First-principles data

formula; system; theory; remark; result
isolated slab with 3 metal-atom layers built from bulk ferroelectric Pca21 ZrO2 in the (110) orientation; bare slab, polar direction along c; PBEsol on r2SCAN+rVV10 geometries; not checked against measurements; relative energy of the parent bulk polymorph, referenced to bulk monoclinic P21/c 52.3 meV per cation
free-standing (001) slab of tetragonal (P42/nmc) HfO2 with 2 cation layers; indexed in a 3.6 × 3.6 × 5.2 Å basis, double-sided H2O adsorption, 2 per side per 25 Å² cell; HSE06 on r2SCAN+rVV10 geometries; not checked against measurements; relative energy of the parent bulk polymorph, referenced to bulk monoclinic P21/c 154.7 meV per cation
isolated slab with 5 metal-atom layers built from bulk ferroelectric Pca21 Hf0.5Zr0.5O2 in the (111) orientation; each surface takes up 1 O as peroxide per 45 Å² cell, polar direction c, Hf and Zr ordered in alternate layers; one-shot HSE06 on r2SCAN+rVV10 orbitals and geometries; not checked against measurements; "relative energy of the parent bulk polymorph, referenced to bulk monoclinic P21/c 66.1 meV per cation; IP − IP_bare (each from the bulk valence band edge and averaged over both faces) 0.14 eV"